Computed values

| Formula | Symmetry | Theory | Reflectance at 450 nm [%] | Reflectance at 550 nm [%] | Reflectance at 633 nm [%] | Reflectance at 650 nm [%] |
|---|---|---|---|---|---|---|
| LaY2Mg3Rh2Pt | No. 38 | DFT (r2SCAN) | 55 | 57 | 57 | 58 |